Formula, Space group, Case, Method, Remark, Theoretical smallest direct gap [eV], measured
CuAu-ordered Ga0.5Al0.5As, -, -, GLLB-SC, -, 1.591, -
tetragonal ordered In0.4Al0.6As, "I-4m2, tetragonal", under +2.25% shear between [100] and [001], DFT (PBE), -, 1.063, -
rhombohedral InGaO3, "R-3, rhombohedral", -2.4% [1-100] uniaxial strain, hybrid DFT (HSE06), -, 3.248, "unstrained InGaO3 (β-Ga2O3 type, C2/m): band gap = 3.3 eV (approximate)"
tetragonal GeO, "P4/nmm, tetragonal", at 1 GPa, HSEsol, -, 2.609, -
InAlSb2, R3m, +6.75% shear strain between [11-20] and [0001], DFT (PBE), doubtful: the gap is so narrow that the bands may be crossed or inverted, 0.122, -
rhombohedral Sb2S3, "R-3m, rhombohedral", -0.75% isotropic strain within the (0001) plane, hybrid DFT (HSE06), -, 0.595, "unstrained Sb2S3 (Pnma): smallest direct gap = 1.72 eV (single crystal, direct, optical absorption)"
tetragonal Al4P2AsSb, "P-42m, tetragonal", -, GW (G₀W₀@PBEsol), -, 1.191, -
InAlPAs, Pmm2, -0.75% biaxial strain in the (001) plane, HSE06@PBE, -, 1.839, -
berlinite (AlPO4), "P3121, trigonal", -0.8% isotropic strain within the (11-20) plane, PBE0@PBE, -, 8.640, -
WTiMoS6, -, two-dimensional (2D) nanosheet, optB86b-vdW, -, 0.314, -
orthorhombic SrTiO3, "Amm2, orthorhombic", +1.5% [001] uniaxial strain, B3LYP, -, 4.509, unstrained SrTiO3 (cubic perovskite): smallest direct gap = 3.75 eV (Γ-Γ)
trigonal Mg2SiO4, "P-3m1, trigonal", relaxed from P-3m1, HSE06@PBE, -, 6.709, "Mg2SiO4 (forsterite, Pnma): band gap = 7.8 eV"